Calculated properties

At the ωB97M-V/C-PCM//B3LYP-D4 level, the aqueous cleavage of the Si-O bond of Si(OSi(OH)3)(OH)2-OSi(OH)3 (a cluster model of SiO2) by HF2⁻ (3 further explicit waters, etchant at 1 mol/L, an alternative to the lowest path found, associative path) (remark: this method missed its lab check) shows a Gibbs energy barrier at 25 °C (largest rise from the reactants or any minimum reached first) of 44.7 kJ/mol. According to ωB97M-V/SMD//B3LYP-D4, H3PO4-mediated Si–N bond breaking with H3O⁺ participation in the Si(NH2)2(OH)-NHSiH3 cluster model of SiN_x in aqueous media (3 additional explicit water molecules, 1 M preassociated etchant, associative pathway) (remark: this method missed its lab check; probably overstates the barrier, as another protonated group would leave first; ωB97M-V's Si-N barriers are far below those from measured etch rates) has a Gibbs energy barrier at 25 °C (largest rise from the reactants or any minimum reached first) of 51.5 kJ/mol and a log10 of the Eyring rate per bond in s⁻¹ (25 °C, 1 mol/L of preassociated etchant) of 3.8. According to LC-ωPBE-D3(BJ)/SMD//B3LYP-D4, the aqueous cleavage of the Al-O bond of [Al(OH)3-OSi(OH)3]⁻ (a cluster model of a silicate of Al) by water (+3 explicit H2O, pure H2O, hydrolysis) (remark: this method missed its lab check; the metal has fewer neighbors than in many solids, so may react far more easily than its film; the metal may hold too few waters; ωB97M-V's barriers on metals are below measured ones; forms with a further bridge, which can be much lower, were left out) has a Gibbs energy barrier at 25 °C (largest rise from the reactants or any minimum reached first) of 67.4 kJ/mol and a log10 of the Eyring rate per bond in s⁻¹ (25 °C, in pure water) of 1.0. According to ωB97M-V/C-PCM//B3LYP-D4, the aqueous cleavage of the Si-O bond of SiF3-OSiH3 (a cluster model of SiO2) by water (helped by NH4⁺) (3 additional explicit water molecules, 1 M etchant, associative mechanism) (remark: this method missed its lab check) has a Gibbs energy barrier at 25 °C (largest rise from the reactants or any minimum reached first) of 52.3 kJ/mol and a log10 of the Eyring rate per bond in s⁻¹ (25 °C, 1 mol/L of etchant) of 3.6.